Formula  Symmetry  Functional  Result
Ni3Se8V2  Pbam  r2SCAN  mean Bader basin volume (Ni) 12.1 Å³; mean Bader basin volume (V) 9.4 Å³; mean Bader basin volume (Se) 25.8 Å³
Ag5O4Te  C2/m  r2SCAN  mean Bader basin volume (Ag) 18.0 Å³; mean Bader basin volume (Te) 9.2 Å³; mean Bader basin volume (O) 12.0 Å³
Al4ScV2  I4/mmm  r2SCAN  mean Bader basin volume (Sc) 12.0 Å³; mean Bader basin volume (V) 14.1 Å³; mean Bader basin volume (Al) 18.3 Å³
Pd2Au2In3  Cmmm  r2SCAN  mean Bader basin volume (Pd) 18.6 Å³; mean Bader basin volume (Au) 21.9 Å³; mean Bader basin volume (In) 16.3 Å³